Simulation summary

Task: estimate the PET-OMat-S (machine-learned potential) result for Ta2PtPd (Cmmm) (+0.5% biaxial strain in the (001) plane) (remark: without LO-TO splitting).
Answer: ω_max(Γ) 189 cm⁻¹